Calculated properties

DD-PBE0 on HSE06 geometries run on bixbyite In2O3 (Ia-3), Co on In's site, charge -1, spin 3/2, on the In site with 6 O at a mean 2.19 Å, about C2 symmetry, nucleus: In with 6 O at 2.11 to 2.25 Å, 3.83 Å from the atom with the most spin, mean of 2 alike finished: C_Q(¹¹⁵In) = 132 MHz, site spin magnetisation (Voronoi-cell integration) = 0.002 electrons